DFT results

When a surface Al atom (bonded to 3 N, and to C of the adsorbate; level with the adsorbate-free surface's top heavy atom; one of 2 alike) beside adsorbed RuCp2 (with a ligand detached from its metal) on pristine AlN (10-10) facet (surface coverage 1.08 nm⁻²) is calculated with r2SCAN+rVV10 (remark: partly dissociated, with a bond stretched by over 18%), the min. Al-N bond distance is 1.80 angstrom, the largest bond length d(Al–N) is 1.89 angstrom and the Al–C bond length to the adsorbate is 2.31 angstrom.